Compound, Symmetry, Case, Theory, Remark, Formation energy [eV]
PtNi6Sn, P-6m2, "neutral V_Ni center (site 1 of 2), 24-atom simulation cell, with respect to the elemental phases", DFT (r2SCAN), -, 0.9
FeAl5, P2_1/m, "neutral Fe_i center, Fe-rich case, periodic cell with 36 atoms", hybrid DFT (HSE06), doubtful: it includes the strain energy of another functional's geometry, 2.0
MgCdSe2, Pmc21, "neutral Se vacancy (site 2 of 2), 32-atom cell, from the pure elements", BLYP+D3, doubtful: it includes the strain energy of another functional's geometry, 3.2
LiNbO3-type LiReO3, -, "neutral Li_Re center, 40-atom simulation cell, with respect to the elemental phases", DFT (r2SCAN), -, -2.3
IrAl2O6, P4_2/mnm, "neutral Al_Ir center, 36-atom simulation cell, with respect to the elemental phases", rMS-RPBEl, doubtful: it includes the strain energy of another functional's geometry, -3.5
TaPdCu4, F-43m, "neutral Pd_Ta center, 24-atom simulation cell, with respect to the elemental phases", DFT (r2SCAN), -, 0.3
MgY2Rh, P4/mmm, "neutral He_i center, 32-atom simulation cell, with respect to the elemental phases", r²SCAN+SOC, doubtful: it includes the strain energy of another functional's geometry, 1.8
KMnF2Cl2, C2/m, "neutral V_F center, 24-atom simulation cell, with respect to the elemental phases", DFT (PBEsol), not the ground state, 3.4
Cd2HgZnTe4, Pmm2, "neutral V_Cd center, 32-atom simulation cell, with respect to the elemental phases", DFT (PBEsol), doubtful, 2.0
Sc2RhGa8, Cmmm, "neutral V_Ga center (site 3 of 3), 33-atom simulation cell, with respect to the elemental phases", r²SCAN-L, doubtful: it includes the strain energy of another functional's geometry, 1.0
PtSe, P42/m, "neutral Se-on-Pt antisite (site 1 of 3), 32-atom cell, Se-rich", DFT (PBEsol), -, 0.4
Si7C3Ge4, Cm, "neutral Ge-on-Si antisite (site 3 of 7), 42-atom cell, from the pure elements", r²SCAN+SOC, doubtful: it includes the strain energy of another functional's geometry, 0.4
Pt9NiSi5, I-4m2, "neutral V_Si center (site 1 of 3), 30-atom simulation cell, with respect to the elemental phases", hybrid DFT (HSE06), doubtful: it includes the strain energy of another functional's geometry, 2.5
Ta5MoN6, P-6, "neutral Mo_Ta center (site 3 of 4), 36-atom simulation cell, with respect to the elemental phases", BLYP, doubtful: it includes the strain energy of another functional's geometry, 2.1
Cd5ZnS4Se2, P3m1, "neutral Zn_Se center (site 1 of 2), 36-atom simulation cell, with respect to the elemental phases", PET-OMat-S (machine-learned potential), -, 3.2
Ag15In4Sn, P4/mmm, "neutral V_In center (site 1 of 2), 40-atom simulation cell, with respect to the elemental phases", BEEF-vdW, doubtful: it includes the strain energy of another functional's geometry, 0.3